crystal, symmetry, system, functional, calculated band gap [eV]
diamond-cubic Ge, Fd-3m, at 1.5 GPa, GFN1-xTB (tight binding), 0.0